[DFT (r2SCAN)] La8As3PSe4 (space group R-3m): density of states N(E) averaged over approximately E_F ± 0.4 eV = 0.422 states/eV per atom
[hybrid DFT (HSE06)] ZnVO3(001) surface (space group P-1), 10.0 Å film: calculated energy gap = 3.05 eV
[SG4] BaPd2Cu3 (space group P6/mmm), neutral Ba(i), 36-atom cell, from the pure elements (remark: doubtful: it includes the strain energy of another functional's geometry): formation enthalpy = 1.45 eV
[DFT (PBEsol)] Hf2InC (space group R3m), (11-20) surface, 6.6 Å film: surface energy σ = 2.32 J m⁻²
[hybrid DFT (HSE06)] Cd3Zn2Te5 (space group I-4m2): atomic volume = 32.7 A^3/atom
[DFT (r2SCAN)] Ti3PdAl2 (space group Cmmm): density of states N(E) averaged over approximately E_F ± 0.2 eV = 0.863 states/eV per atom
[HSEsol] CsK4H5(010) surface (space group C2/m), 8.1 Å film: ionization energy = 3.92 eV
[DFT (r2SCAN)] orthorhombic calcium zirconium oxide: unit-cell edge length a = 5.770 Å, b lattice parameter = 8.013 Å, unit-cell parameter c = 5.579 Å [measured: a = 4.02 Å (perovskite, on the paper's own axes)]
[EAM (force field)] AgCu5 (space group Cmmm) (remark: without LO-TO splitting): highest-frequency Γ mode without LO–TO splitting = 241 cm⁻¹
[hybrid DFT (HSE06)] Zr2BTe(11-20) surface (space group P63/mmc), 3.6 Å film: density of states N(E) averaged over approximately E_F ± 0.2 eV = 0.304 states/eV per atom
[HISS] La2FePdO6(11-20) surface (space group R-3), 5.6 Å film (remark: not the ground state): ionization energy = 6.65 eV
[DFT (r2SCAN)] Ir2As2TeSe (space group P21): atomic volume = 18.9 A^3/atom
[hybrid DFT (HSE06)] MgLa2Co2 (space group Immm), (010) surface, 8.6 Å film (remark: doubtful: it includes the strain energy of another functional's geometry): surface energy σ = 0.92 J m⁻²
[mBEEF] Ag3VSe4 (space group P-43m), neutral Ag(i), 32-atom cell, from the pure elements (remark: doubtful: it includes the strain energy of another functional's geometry): formation enthalpy = 0.75 eV
[hybrid DFT (HSE06)] Ca2BiTaO6 (space group R-3), Sn(Bi), 1 in 4: calculated widest DOS gap near the Fermi level E_F = 1.525 eV, calculated gap between the highest occupied and lowest unoccupied levels = 0.000 eV
[hybrid DFT (HSE06)] FeCo6Ni2, (001) slab, about 10 Å thick (on the ordered crystal's own axes): density of states N(E) averaged over approximately E_F ± 0.2 eV = 0.275 states/eV per atom, spin polarization P close to the Fermi level = -17.05 %, highest spin moment of any atom = 3.153 Bohr magnetons
[hybrid DFT (HSE06)] Ir2PtNiAl4 (space group P4mm), Co substituting for Ir (8-fold site), 1 in 8: substitutional energy = 1.48 eV
[DFT (r2SCAN)] La2CuZnSi2 (space group P-6m2), neutral Si-on-Cu antisite, 24-atom cell: density of states N(E) averaged over approximately E_F ± 0.4 eV = 0.518 states/eV per atom
[BLYP] AgCu8 (space group R-3), (0001) surface, 12.5 Å film: calculated energy gap = 0.00 eV
[DFT (r2SCAN)] monoclinic wolframite-type copper(II) tungstate(001) surface, 7.5 Å film (remark: not the ground state): highest spin moment of any atom = 0.704 Bohr magnetons
[r2SCAN+D3(BJ)-ATM] Sr2Cu3O5 (space group Cmmm), N(O) (site 2 of 3), 1 in 20: density of states N(E) averaged over approximately E_F ± 0.4 eV = 0.298 states/eV per atom
[MACE-MPA-0 (machine-learned potential)] TiNb10(001) surface (space group C2/m), 18.5 Å film: surface energy σ = 2.40 J m⁻²
[MACE-MPA-0 (machine-learned potential)] Rb4ZnCdPbSn (space group Cm): aggregate shear-wave velocity V_S = 1.154 km s⁻¹, Debye temperature from elastic constants = 109.8 K
[r2SCAN+D4] LuB2C (space group Pbam): atomic volume = 10.0 A^3/atom
[hybrid DFT (HSE06)] VIr2Zn (space group P4/mmm), (110) surface, 3.9 Å film (remark: doubtful: it includes the strain energy of another functional's geometry): surface energy σ = 2.57 J m⁻²
[hybrid DFT (HSE06)] SrGa4O7 (space group C2/c): calculated widest DOS gap near the Fermi level E_F = 4.345 eV, calculated gap between the highest occupied and lowest unoccupied levels = 4.345 eV
[DFT (r2SCAN)] Ta3Pd (space group Cmmm): unit-cell edge length a = 3.470 Å, b lattice parameter = 4.444 Å, unit-cell parameter c = 8.866 Å, calculated density = 15.77 g/cm^3, average nearest-neighbor distance ⟨d_NN⟩ = 2.767 Å, min. internuclear distance = 2.749 Å
[DFT (PBEsol)] Co2Ni2InSb (space group P-6m2) (remark: not the ground state): density of states N(E) averaged over approximately E_F ± 0.4 eV = 1.005 states/eV per atom, spin polarization P close to the Fermi level = -44.95 %, highest spin moment of any atom = 1.027 Bohr magnetons
[DFT (PBEsol)] TaV2Si6 (space group C222): density of states N(E) averaged over approximately E_F ± 0.4 eV = 0.410 states/eV per atom
[HISS] Ga4BAs3Sb2(11-20) surface (space group R3m), 6.0 Å film (remark: doubtful: it includes the strain energy of another functional's geometry): surface energy σ = 0.75 J m⁻²
[DFT (PBEsol)] NaPSe3 (space group C2/m): atomic volume = 24.9 A^3/atom
[DFT (r2SCAN)] ScRhAs (space group P31m), P(As) (next to 6 Rh and 3 Sc), 1 in 9: substitutional energy = -0.57 eV